single Ga atom adsorbed on Cu(110)
functional: transition-state theory on PBEsol with r2SCAN+rVV10's prefactor
remark: the same calculation in r2SCAN+rVV10 missed its lab check on barriers
Γ<sub>hop</sub> per path in the second easiest direction at 25 °C: 0.0028 s⁻¹
Γ<sub>hop</sub> per path in the second easiest direction at 100 °C: 3.1 s⁻¹
Γ<sub>hop</sub> per path in the second easiest direction at 250 °C: 9000 s⁻¹
Γ<sub>hop</sub> per path in the second easiest direction at 400 °C: 750000 s⁻¹

amorphous In-Ga-Zn oxide (In:Ga:Zn = 2:1:3), O atom (bonded to 1 In, 1 Ga and 2 Zn; 3.96 Å from the defect) at an O vacancy holding two H (charge +2; as one H on metal and a hydroxyl; the missing O was bonded to 3 In and 1 Zn; nearest metals In at 2.0 Å, Zn at 2.3 Å, In at 2.4 Å, In at 2.8 Å and Zn at 2.8 Å)
functional: LAK on r2SCAN geometries
remark: such values missed their lab check; a learned potential made the glass
NQCC C_Q for ¹⁷O: 0.98 MHz

diamond-cubic germanium, defect pair of a carbon substitutional and a carbon substitutional, total magnetic moment 0 μB for q = -2 and 1 μB for q = -3, metastable configuration at q = -2
functional: r²SCAN
remark: the pair isn't bound at some charges
mass-weighted structural difference ΔQ = (Σ m<sub>i</sub> ΔR_i²)^½ between charge states -2 and -3: 1.70 amu^½ Å
largest atomic displacement between the -2 and -3 charge states: 0.08 Å

hydroxylated monoclinic HfO2(001), with 7.6 bridging OH per nm², F atom (in ClF2; bonded to Cl) of reacted ClF3 (split into ClF2 (on Hf and O) and F (on Hf)), coverage 0.95 per nm²
functional: r2SCAN ΔSCF on r2SCAN+rVV10 geometries
remark: not checked against measurements; other products may be lower; less sure, as electrons probably drifted into a level that the hole pulls down
F 1s binding energy shift with respect to the mean F bonded to Cl in the free ClF<sub>3</sub> molecule (3 atoms): -1.81 eV
screening-induced part of the F 1s core-level shift relative to the average of 3 F atoms bonded to Cl in free ClF<sub>3</sub> molecules: -1.99 eV

reaction Ni(Me-amd)2(g) + 1/3 Si3H8(g) → NiSi(s) + 2 CH3NC(CH3)NCH2(g) + 7/3 H2(g), Me-amd: N,N'-dimethylacetamidinate
functional: r2SCAN+rVV10//rev-vdW-DF2
remark: this method missed its lab check, putting depositions too far uphill
E<sub>elec</sub>(products) − E<sub>elec</sub>(reactants): 0.93 eV
free energy of reaction, ΔG<sub>r</sub>, at 200 °C and a partial pressure of 1 bar for each gas: -1.26 eV
free energy of reaction, ΔG<sub>r</sub>, at 300 °C and a partial pressure of 1 bar for each gas: -1.64 eV
free energy of reaction, ΔG<sub>r</sub>, at 400 °C and a partial pressure of 1 bar for each gas: -2.03 eV

monoclinic zirconium oxide, defect pair of zirconium-site gallium and zirconium-site niobium, charge +1, spin 1/2, about C1 symmetry, nucleus: O with 3 Zr at 2.04 to 2.18 Å, 2.94 Å from the atom with the most spin
functional: HSE
remark: a lower, rearranged state exists
N<sub>p</sub>↑ − N<sub>p</sub>↓ in the atom's PAW sphere: 0.021 electrons

6-atom tungsten nucleus on the clean IrO<sub>2</sub>(110) surface, putative global minimum, unreacted with the surface
functional: r2SCAN+rVV10
remark: this method missed its lab check; may include a change of the surface itself; a larger cell may hold a lower, longer shape; rests on an intact structure that is metastable against reacting with the surface; the thin slab distorts
cluster binding energy per atom vs. separated adatoms on the surface (positive = bound): 0.28 eV
adatom detachment energy (one atom, final state an isolated adatom): -0.16 eV
energy per atom relative to the bulk metal: 1.20 eV
binding energy per atom relative to free atoms (positive = bound): 7.16 eV
splitting energy into 4-atom + 2-atom adsorbed clusters: -0.35 eV
splitting energy into 3-atom + 3-atom adsorbed clusters: 0.06 eV

tantalum(III) nitride (P-6m2, #187), cleavage along a (10-10) plane doped with Si at Ta sites, WC prototype, Si coverage 2.95 nm⁻², i.e. 1 Si per 4 primitive in-plane cells, charge-neutral supercell, cut through an interplanar gap of 1.70 Å, one face N-terminated and the other Ta-terminated
functional: RPBE on rescaled r2SCAN geometries
remark: not checked against measurements; may be of another magnetic state; the clean faces are a reconstruction, which may need heat to form
E<sub>seg</sub> per Si atom (bulk → relaxed cleavage surface, negative values weaken cohesion): -0.58 eV
change in relaxed work of separation ΔW<sub>sep</sub>/W<sub>sep</sub>,0 relative to the pure crystal: -9.2 %
ideal work of separation to form two relaxed surfaces: 2.65 J m⁻²

bond-breaking step CH<sub>3</sub>CH<sub>2</sub>OH* → CH<sub>3</sub>CH<sub>2</sub>O* + hydrogen adatom on ruthenium (0001) with a preadsorbed PF<sub>3</sub> density of 2.9 nm⁻², surface cell area 1.02 nm²
functional: optB88-vdW//rev-vdW-DF2
remark: not checked against measurements
energy change of the surface reaction, each species adsorbed on its own: -0.55 eV

a-Ga-Zn-O (cation ratio Ga:Zn = 1:2), Ga atom (bonded to 4 O at 1.86 to 1.92 Å), defect-free quenched configuration #5
functional: HSE06 on r2SCAN geometries
remark: such values missed their lab check; a learned potential made the glass
⁷¹Ga quadrupolar coupling constant C_Q: 23.4 MHz

stibnite Sb2S3 (Pnma), I on S's site, on the 4c site with 3 Sb neighbours at a mean 2.63 Å
functional: DD-RSH-CAM
nearest-neighbour I–Sb distance, charge state +1: 3.03 Å
iodine displacement from the lattice site in the +1 charge state: 0.37 Å
nearest-neighbour I–Sb distance, charge state -1: 3.08 Å
iodine displacement from the lattice site in the -1 charge state: 0.36 Å

clean RuAl(110) surface, ordered monolayer of the phosphonic acid C12H27O3P (R-PO(OH)2 → RPO3H* + ½ H2, R = dodecyl)
functional: BEEF-vdW on rev-vdW-DF2 geometries
remark: not checked against measurements; r2SCAN+rVV10's magnetism here may be an artefact; a small difference, which magnifies errors
differential reaction energy per molecule from 3.19 to 3.99 molecules/nm² (negative = favorable): -2.4 eV